When Ru on Si's site in 3C-SiC (F-43m) (net spin 1 μB at charge +1 and 0 μB at charge 0) is calculated with HSE06 (remark: such values missed their lab check), the emission bandwidth at 0 K for electron capture by a center of charge +1 is 0.34 eV and the emission FWHM at 0 K for hole capture in charge state 0 is 0.34 eV.
We ran HISS on the V_Ga–Be_Ga pair in gallium arsenide (GaAs) (μ_tot(q = -1) = 3 μB, μ_tot(q = -2) = 2 μB, q = -1 in a metastable atomic configuration) (remark: the spin is unsure; the pair isn't bound at some charges; such values missed their lab check) and found that its emission FWHM at 0 K for hole capture in charge state -2 is 0.11 eV.
We ran r²SCAN on the H_i–Ba_Hf pair in m-hafnium oxide (spin magnetic moments of 1 and 0 μB in charge states -2 and -3, respectively) (remark: one charge is never the lowest (negative U); the host also self-traps holes; such values missed their lab check) and found that its emission FWHM at 0 K for hole capture in charge state -3 is 0.43 eV.
We ran r²SCAN on Ir on Ga's site in β-Ga2O3 (C2/m) (on the Ga site with 6 O neighbours at a mean 2.00 Å, net spin 1 μB at charge +1 and 0 μB at charge 0) (remark: such values missed their lab check) and found that its emission bandwidth at 0 K for electron capture by a center of charge +1 is 0.50 eV.
We ran DD-r2SCAN on the V_Al–C_N pair in aluminum nitride (AlN) (spin magnetic moments of 1 and 0 μB in charge states -1 and -2, respectively) (remark: one charge is never the lowest (negative U); a lower electronic state was found; such values missed their lab check) and found that its emission bandwidth at 0 K for electron capture by a center of charge -1 is 0.55 eV.
We ran DD-r2SCAN on a Ni_Zn center in zinc telluride (ZnTe) (spin magnetic moments of 2 and 1 μB in charge states 0 and -1, respectively) (remark: such values missed their lab check) and found that its emission bandwidth at 0 K for electron capture by a center of charge 0 is 0.11 eV and its emission FWHM at 0 K for hole capture in charge state -1 is 0.12 eV.
We ran DD-r2SCAN on a Re_Mg center in magnesium oxide (MgO) (spin magnetic moments of 1 and 0 μB in charge states 0 and -1, respectively) (remark: such values missed their lab check) and found that its emission FWHM at 0 K for hole capture in charge state -1 is 0.71 eV.
We ran r²SCAN on the Ni_i–Al_Si pair in silicon (Si) (spin magnetic moments of 1 and 0 μB in charge states 0 and -1, respectively) (remark: such values missed their lab check) and found that its emission bandwidth at 0 K for electron capture by a center of charge 0 is 0.06 eV and its emission FWHM at 0 K for hole capture in charge state -1 is 0.06 eV.